Simulation summary

crystal  case  theory  remark  C_Q(¹¹⁵In) [MHz]
amorphous InGaZnO4 of low density (5.24 g/cm³)  In atom (bonded to 5 O; 3.30 Å from the defect) at interstitial H (charge -1; as H on metal; nearest metals In at 1.8 Å, In at 2.8 Å, Ga at 3.0 Å, Zn at 3.2 Å and In at 3.3 Å)  HSE06 on r²SCAN geometries  such values missed their lab check, which had only other elements; a learned potential made the glass; usually not the lowest form at this charge; includes a lasting rearrangement of the glass  -153